First-principles data

crystal; symmetry; case; functional; remark; result
monoclinic Cu2SiS3; -; -; r2SCAN with the gap of HSE06, with independent particles; -; "k_film(248 nm) 1.53; film n at 248 nm 2.88"
Sr3CaCo4N4; Pmmm, #47; -; r2SCAN meta-GGA; -; "site magnetic moment (max.) 1.37 Bohr magnetons; spontaneous magnetization 0.00 T; lowest energy among non-FM spin configurations, referenced to FM -326 meV per magnetic atom"
TlPbCuGeO4; P21/c; -; r2SCAN+U; -; calculated direct gap E_g^dir 2.28 eV
ZnGa4As4S; Cm, #8; -; HSE06 hybrid DFT; -; calculated direct gap E_g^dir 1.60 eV
Ti5Pb3; Cmcm, #63; (001) surface plane; r2SCAN meta-GGA; -; WF 3.58 eV
alpha-Al2O3; R-3c, #167; -; DD-RSH-CAM; -; calculated smallest vertical gap relative to the band gap E_g, both from DD-RSH-CAM 0.00 eV
Zr2B2N; R-3m, #166; -; DFT (PBEsol); -; atomic volume 10.8 Å³ per atom
Zr2NbB6; P6/mmm, #191; spin-orbit: if heavy; r2SCAN meta-GGA; -; electrical resistivity of a square nanowire 8 nm wide at room temperature (r2SCAN, with any SOC correction) 19.7 μΩ-cm
KSbO2; Pbcm, #57; -; r2SCAN+rVV10; -; formation enthalpy -1.67 eV atom⁻¹
Ge5Se4S; C2/m, #12; -; r2SCAN+rVV10; -; atomic volume 21.4 Å³ per atom
AgZnPSe4; I-4, #82; (101) surface plane; r2SCAN+rVV10; may be polar; specific surface energy 0.38 J/m^2
MgSb; Pbca, #61; temperature: 300, bands: hse06, carriers: electrons, doping: 19; r2SCAN's bands fitted to HSE06's (with spin-orbit coupling); -; E_g used (HSE06+SOC) 1.25 eV
chalcopyrite MgSiAs2; I-42d; (103) surface; r2SCAN meta-GGA; -; specific surface energy 0.86 J/m^2
TiMoS4; P-3m1; temperature: 300, bands: hse06, doping: 20; Boltzmann transport at a constant relaxation time (r2SCAN's bands fitted to HSE06's, with spin-orbit coupling); -; "Seebeck coefficient at room temperature and an electron concentration of 10²⁰ cm⁻³ in the constant relaxation time approximation -64 μV K⁻¹; transport effective mass of electrons for n = 10²⁰ cm⁻³ at room temperature 0.53 m0; N_v*K* for electrons (n = 10²⁰ cm⁻³, T = 300 K) 3.7; p-type Seebeck coefficient S (CRTA, p = 10²⁰ cm⁻³, T = 300 K) 52 μV K⁻¹; hole m*_cond at p = 10²⁰ cm⁻³ and 300 K 0.36 m0; complexity factor N_v*K* at a hole doping level of 10²⁰ cm⁻³ and T = 300 K 2.0"
NaMgSb; P4/nmm, #129; temperature: 900, bands: hse06, doping: 19; Boltzmann transport at a constant relaxation time (r2SCAN's bands fitted to HSE06's, with spin-orbit coupling); -; "thermopower at 900 K for 10¹⁹ cm⁻³ hole doping within the constant scattering time approximation 489 μV K⁻¹; hole inertial (conductivity) effective mass at 900 K for p = 10¹⁹ cm⁻³ 0.71 m0; hole Fermi-surface complexity factor (carrier density 10¹⁹ cm⁻³, T = 900 K) 3.0; peak thermoelectric power factor (PF) for holes at 900 K with a constant relaxation time of 10 fs 60.7 μW/(cm K²); doping-optimized p-type power factor along the most favorable axis at 900 K for a 10 fs scattering time 88.6 μW/(cm K²); p-type power factor anisotropy at 900 K (best-axis peak over worst-axis value at the same doping) 13.6"
Mg8AlO; P3m1, #156; -; r2SCAN meta-GGA; -; net magnetic moment μ 0.00 μ_B/atom